{"formula": "aq. reaction producing GeCl(OH)2(SiH3) + SiH3Cl from Cl2 + Ge(OH)2(SiH3)2", "case": "in pure water, 1 M undissociated molecules, continuum solvation only", "xc": "ωB97M-V/C-PCM//B3LYP-D4", "remark": "checked against only a few measurements", "Gibbs free energy of reaction at 25 °C [kJ/mol]": -348.4}
{"formula": "gaseous C2H3Cl", "case": "name: chloroethylene", "xc": "binary-encounter-Bethe (BEB) theory on Hartree-Fock orbitals with an ωB97M-V threshold", "remark": "not checked against measurements", "total electron-impact ionization cross section at 100 eV [Å²]": 7.55, "total electron-impact ionization cross section at 200 eV [Å²]": 5.92, "total electron-impact ionization cross section at 500 eV [Å²]": 3.44, "total electron-impact ionization cross section at 1000 eV [Å²]": 2.07}
{"formula": "the second intermediate in the aqueous cleavage of the Si-O bond of Si(OSi(OH)3)F2-OSi(OH)3 (a cluster model of SiO2) by HF with H3O⁺", "case": "3 further explicit waters, etchant at 1 mol/L, its parts already together, associative path; at this point: adduct", "xc": "B3LYP-D4/C-PCM", "Si-O bond distance (bond to the leaving group) [angstrom]": 1.974}
{"formula": "clean W(110) surface", "case": "reaction Mo(C6H6)2 → Mo(C6H6)* + C6H6* at a full inhibitor layer of acetic acid (bound by AcOH → C2H3O2* + ½ H2; 7.4 per nm²), less one molecule per cell,, 1.48 nm² supercell, gas pressure 10 Pa", "xc": "transition-state theory on optB88-vdW//r2SCAN+rVV10", "remark": "not checked against measurements; a lower path may exist; a structure isn't fully relaxed; a surface atom is drawn up, over an unknown barrier; from a constrained structure, not a true saddle; the final products' energy is unknown; the inhibitors move aside, over an unknown barrier; with estimated vibrations", "log10(r_net / s⁻¹) per site at 150 °C, competing reactions neglected": -93.5, "log10(r_net / s⁻¹) per site at 250 °C, competing reactions neglected": -76.0, "log10(r_net / s⁻¹) per site at 350 °C, competing reactions neglected": -64.0}
{"formula": "an isolated pair of neutral Si and Cl atoms", "case": "lowest electronic state found, relative to the separate atoms", "xc": "scalar-relativistic CCSD(T)", "remark": "not checked against measurements", "V(r = 1.5 Å) [eV]": 2.726, "V(r = 1.6 Å) [eV]": -0.392, "V(r = 1.8 Å) [eV]": -3.396}
{"formula": "non-crystalline SiOCN with 11 atom % H (represented by Si40O40N18C10H14)", "case": "one H2 molecule, min.-energy site, 1 cell, d(center–nearest atom) = 2.45 Å in pristine glass, min. contact d(H···H) = 2.42 Å", "xc": "PBE0-D3(BJ) on r2SCAN+rVV10 geometries", "remark": "not checked against measurements; the glass is a bond-switching model", "solution energy (relative to the free gas, negative if bound) [eV]": -0.16}
{"formula": "hydroxylated beta-Ga2O3 (010) surface with 5.8 terminal and 5.8 bridging OH groups per square nanometre", "case": "reaction O-H* + SnBr4 → O-SnBr3* + HBr (first ligand exchange), surface supercell of 1.37 nm²", "xc": "transition-state theory on RPBE//r2SCAN+rVV10", "remark": "r2SCAN+rVV10 missed its lab check on barriers; a higher saddle may lie on the way; a lower path may exist; the products lie above the transition state", "log10(rate/s⁻¹) per free site from the gas at 1 Torr, 200 °C": -17.9, "log10(rate/s⁻¹) per free site from the gas at 1 Torr, 300 °C": -14.8, "log10(rate/s⁻¹) per free site from the gas at 1 Torr, 400 °C": -12.6}
{"formula": "the aqueous cleavage of the Zn-O bond of Zn(OH)(H2O)2-OIn(OH)2(H2O) (a cluster model of an oxide of In, Ga, Zn or Sn, such as IGZO or ITO) by HF2⁻", "case": "3 further explicit waters, etchant at 1 mol/L, a path on which the metal first binds the new group", "xc": "ωB97M-V/C-PCM//B3LYP-D4", "remark": "this method missed its lab check; includes the metal's uptake of water; the metal may hold too few waters; forms with a further bridge, which can be much lower, were left out", "ΔG_PC relative to isolated reactants (T = 25 °C) [kJ/mol]": -17.7}
{"formula": "native oxide of molybdenum, modeled as amorphous MoO3 with 4.1 OH per nm²", "case": "Mo(CO)6 adsorbed, supercell area of 1.46 nm²", "xc": "HSE06-D3(BJ)//r2SCAN+rVV10", "remark": "not checked against measurements; one patch of a glass that a learned potential made", "non-dissociative adsorption energy (negative if bound) [eV]": -0.68}
{"formula": "breaking of the Si-Si bond by HF in aqueous solution (SiGe modeled as the cluster SiH(GeH3)(SiH3)-SiH3)", "case": "with 3 extra explicit water molecules and 1 M etchant, via an associative route", "xc": "r2SCAN-D4/SMD//B3LYP-D4", "remark": "this method missed its lab check", "Gibbs energy of activation at 25 °C taken as the largest increase from the reactants or any preceding minimum [kJ/mol]": 122.2, "log10 of the per-bond transition state theory rate in s⁻¹ at 25 °C in 1 M etchant": -8.6}
{"formula": "dissociative electron attachment to gas-phase CrO2Cl2 yielding Cl⁻ and CrO2Cl", "xc": "PBE0-D3(BJ)//ωB97X-D3(BJ)", "remark": "not checked against measurements; the double hybrid and the other functionals disagree", "reaction threshold energy from thermochemistry at 0 K [eV]": -0.61}
{"formula": "a-SiO2 terminated by OH at an areal density of 4.1 nm⁻²", "case": "band of the umbrella of CH3 bonded to N (mixed with the antisymmetric deformation of CH3 bonded to N; 4 modes per cell) at the reacting site before the step O-H* + O-Hf(C5H5)(NMe2)2* → (O)2Hf(C5H5)(NMe2)* + HNMe2 (earlier: HfCp(NMe2)3 binds at O-H and loses NMe2 as HNMe2), simulation cell of 1.5 nm²", "xc": "DFT-PBEsol", "remark": "such values missed their lab check in r2SCAN+rVV10; one small patch, and a learned potential made the glass", "intensity-weighted average harmonic wavenumber [cm^-1]": 1381}